compound  space group  method  result  observed
NaCeClF4  C2/m  r²SCAN shifted to the HSE06 gap  refractive index along the b axis at 589 nm 1.61; index of refraction at 589 nm for light polarized 36° from the c-axis 1.81; principal refractive index at 589 nm (47° from a) 2.16  -
LaAgSe2 (lanthanum silver selenide)  Pm  r²SCAN+rVV10 shifted to the HSE06 gap  index of refraction at 589 nm for light polarized 19° from the c-axis 3.25; refractive index along the b axis at 589 nm 3.28; principal refractive index at 589 nm (33° from a) 3.47  -
intermetallic Cs3RbNa2Bi2  P3m1  r²SCAN+rVV10 shifted to the HSE06 gap  n(E ⊥ c) at 589 nm 2.82; refractive index for 589 nm light polarised parallel to the c-axis 3.35  -
C12H12CuN12  C2/c  r²SCAN+rVV10 shifted to the HSE06 gap  refractive index along the b axis at 589 nm 1.68; principal refractive index at 589 nm (21° from a) 1.79; index of refraction at 589 nm for light polarized 26° from the c-axis 2.25  -
C28H24CoN6O8  P-1  r²SCAN+rVV10 shifted to the HSE06 gap  index of refraction at 589 nm for light polarized 33° from the c-axis 1.62; n(589 nm) at 39° from the b axis 1.68; principal refractive index at 589 nm (31° from a) 1.92  -
Rb3Mg2SnF9 (rubidium magnesium tin fluoride)  P-3m1  r²SCAN shifted to the HSE06 gap  n(E ⊥ c) at 589 nm 1.59; refractive index for 589 nm light polarised parallel to the c-axis 1.58  -
BaNdSn2S6 (barium neodymium tin sulfide)  Pmc21  r²SCAN shifted to the HSE06 gap  refractive index n along [100] at λ = 589 nm 2.96; refractive index along the b axis at 589 nm 2.97; refractive index for 589 nm light polarised parallel to the c-axis 2.98  -
C13H8Br2ClNO  P-1  r²SCAN+rVV10 shifted to the HSE06 gap  principal refractive index at 589 nm (36° from a) 1.63; n(589 nm) at 30° from the b axis 2.06; index of refraction at 589 nm for light polarized 33° from the c-axis 2.64  -
BrIIn  C2  r²SCAN+rVV10 shifted to the HSE06 gap  refractive index along the b axis at 589 nm 2.23; principal refractive index at 589 nm (3° from a) 2.26; n(589 nm) nearly ⊥ ab 2.26  -
C2H5Cu2N5O5S  P21/c  r²SCAN+rVV10 shifted to the HSE06 gap  principal refractive index at 589 nm (54° from a) 1.69; refractive index along the b axis at 589 nm 1.95; index of refraction at 589 nm for light polarized 20° from the c-axis 1.95  -
Na2PbPuSe4 (sodium lead plutonium selenide)  P2/m  r²SCAN+rVV10 shifted to the HSE06 gap  index of refraction at 589 nm for light polarized 5° from the c-axis 2.61; refractive index nearly perpendicular to (100) at a wavelength of 589 nm 2.73; refractive index along the b axis at 589 nm 2.83  -
γ-germanium monotelluride  -  r²SCAN+rVV10 shifted to the HSE06 gap  refractive index n along [100] at λ = 589 nm 4.13; refractive index along the b axis at 589 nm 4.33; refractive index for 589 nm light polarised parallel to the c-axis 4.82  GeTe (R3m): refractive index 6
CoMnBr4  C2/m  r²SCAN+U+rVV10 shifted to the HSE06 gap  RI (589 nm, ⊥ bc plane) 1.99; refractive index for 589 nm light polarised parallel to the c-axis 2.05; refractive index along the b axis at 589 nm 2.05  -
finnemanite (As3ClO9Pb5)  -  r²SCAN shifted to the HSE06 gap  n(E ⊥ c) at 589 nm 2.26; refractive index for 589 nm light polarised parallel to the c-axis 2.28  refractive index 2.295 (finnemanite, single crystal, at 589 nm, in the basal plane), refractive index 2.2594 (finnemanite, single crystal, at 687 nm, along c)
RbSSeTm  R3m  r²SCAN+rVV10 shifted to the HSE06 gap  n(E ⊥ c) at 589 nm 2.35; refractive index for 589 nm light polarised parallel to the c-axis 2.24  -
NaSrInF6  P-31c  r²SCAN shifted to the HSE06 gap  n(E ⊥ c) at 589 nm 1.42; refractive index for 589 nm light polarised parallel to the c-axis 1.41  -